Task: estimate the HSE06 ΔSCF on r²SCAN+rVV10 geometries result for a C atom (in C10H24N3O3W; bonded to 3 H and N) of the adsorbed product of the step O-W(NtBu)2(NMe2)* + O3 → O-W(NtBu)2(NMeCH2-OOOH)* (earlier: W(NtBu)2(NMe2)2 binds at O-H and loses NMe2 as HNMe2) on α-cristobalite SiO2(101) with 4.9 single silanols per nm² (coverage 0.61 per nm²) (remark: its lab check passed, but had no case like this; the product may have lower forms).
Answer: C 1s binding energy (referenced to the vacuum level of the adsorbate-free surface, calibrated to one measured line) 291.27 eV

Q: What does PBEsol ΔSCF on r²SCAN+rVV10 geometries give for a C atom (bonded to 3 H and C) of intact adsorbed BuSH on pristine monoclinic ZrO2(-111) (surface coverage 0.75 nm⁻²) (remark: its lab check passed, but had no case like this; at best metastable, as a reacted form is lower)?
A: The C 1s binding energy (referenced to the vacuum level of the adsorbate-free surface, calibrated to one measured line) is 289.70 eV.

Task: estimate the PBEsol ΔSCF on r²SCAN+rVV10 geometries result for a C atom (bonded to 3 H and O) of intact adsorbed Hf(MeCp)2Me(OMe) on (2×2)-O_hcp/Ru(0001) at θ_O = 0.25 (surface coverage 0.57 nm⁻²) (remark: its lab check passed, but had no case like this; at best metastable, as a reacted form is lower).
Answer: BE(C 1s) relative to the Fermi edge with single-line experimental calibration 285.46 eV

Task: estimate the r²SCAN ΔSCF on r²SCAN+rVV10 geometries result for a C atom (bonded to H and 2 C, and to Cu of the surface) of intact adsorbed acetylacetone (enol) on bare Cu(100) (coverage 0.99 per nm²) (remark: its lab check passed, but had no case like this).
Answer: BE(C 1s) relative to the Fermi edge with single-line experimental calibration 284.14 eV

Task: estimate the r²SCAN ΔSCF on r²SCAN+rVV10 geometries result for a C atom (bonded to 3 H and C) of intact adsorbed MeCHO on a-Si2N2O with 1.7 NH2/nm², 3.4 OH/nm² and 3.4 NH/nm² (surface coverage 0.85 nm⁻²) (remark: its lab check passed, but had no case like this; one small patch, and a learned potential made the glass; the surface is metastable, as it has a lower form; at best metastable, as a reacted form is lower).
Answer: C 1s binding energy (referenced to the vacuum level of the adsorbate-free surface, calibrated to one measured line) 290.19 eV

Q: What does r²SCAN ΔSCF on r²SCAN+rVV10 geometries give for a C atom (in CO; bonded to O, and to Pt of the surface) of the adsorbed product of the step Ru(dmbd)(CO)3 → Ru(dmbd)(CO)2* + CO* (dmbd = 2,3-dimethylbutadiene) on Pt(111), with a quarter layer of O in fcc hollows (2×2) (coverage 0.94 per nm²) (remark: its lab check passed, but had no case like this; the program warned about the relaxation's electronic state; the product may have lower forms)?
A: The BE(C 1s) relative to the Fermi edge with single-line experimental calibration is 286.68 eV.

Q: What does PBEsol ΔSCF on r²SCAN+rVV10 geometries give for a C atom (bonded to 3 H and C) of intact adsorbed EtSH on hydroxylated m-HfO2(001) at a bridging OH coverage of 7.6 nm⁻² (surface coverage 0.95 nm⁻²) (remark: its lab check passed, but had no case like this)?
A: The C 1s binding energy (referenced to the vacuum level of the adsorbate-free surface, calibrated to one measured line) is 290.36 eV.

Q: What does HSE06 ΔSCF on r²SCAN+rVV10 geometries give for a C atom (in C4H10AlO3; bonded to 3 H and C) of the adsorbed product of the step O-AlEt2* + O3 → O-AlEt(CH2CH2-OOOH)* (earlier: AlEt3 monomer binds at O-H and loses Et as C2H6) on hydroxyl-covered (0001) face of alpha-Al2O3 bearing 15.3 bridged OH groups per square nanometre (surface coverage 0.73 nm⁻²) (remark: its lab check passed, but had no case like this; the product may have lower forms)?
A: The C 1s binding energy (referenced to the vacuum level of the adsorbate-free surface, calibrated to one measured line) is 288.58 eV.

Task: estimate the PBEsol ΔSCF on r²SCAN+rVV10 geometries result for a C atom (bonded to H and 2 C, and to W of the surface; C-C 1.49 to 1.50 Å, C-surface W 2.36 Å) of intact adsorbed RuCp2 on uncovered (110) face of tungsten (surface coverage 0.88 nm⁻²) (remark: its lab check passed, but had no case like this; partly dissociated, with a bond stretched by over 18%).
Answer: BE(C 1s) relative to the Fermi edge with single-line experimental calibration 284.43 eV

Q: What does PBEsol ΔSCF on r²SCAN+rVV10 geometries give for a C atom (in C2H5; bonded to 3 H and C) of the adsorbed product of the step AlEt3 → AlEt2* + Et* on pristine TiN(100) (surface coverage 0.86 nm⁻²) (remark: its lab check passed, but had no case like this; the product may have lower forms)?
A: The BE(C 1s) relative to the Fermi edge with single-line experimental calibration is 284.91 eV.

Task: estimate the r²SCAN ΔSCF on r²SCAN+rVV10 geometries result for a C atom (in CHO2; bonded to H and 2 O) of reacted HCOOH (split into CHO2 (on Sn) and H (on O)) on bare rutile SnO2(110) (coverage 0.78 per nm²) (remark: its lab check passed, but had no case like this; other products may be lower; less sure, as electrons probably drifted into a level that the hole pulls down).
Answer: C 1s binding energy (referenced to the vacuum level of the adsorbate-free surface, calibrated to one measured line) 295.30 eV

Task: estimate the PBEsol ΔSCF on r²SCAN+rVV10 geometries result for a C atom (bonded to 2 H, C and Zn) of intact adsorbed ZnEt2 on hydroxylated wurtzite ZnO(0001) with a bridging OH density of 5.6 × 10¹⁴ cm⁻² (surface coverage 0.92 nm⁻²) (remark: its lab check passed, but had no case like this; the slab has an unscreened polarization field; the slab's own field lowers the top's lines by roughly 0.2 eV against the substrate's; at best metastable, as a reacted form is lower; a bond of the surface opens).
Answer: C 1s binding energy (referenced to the vacuum level of the adsorbate-free surface, calibrated to one measured line) 287.32 eV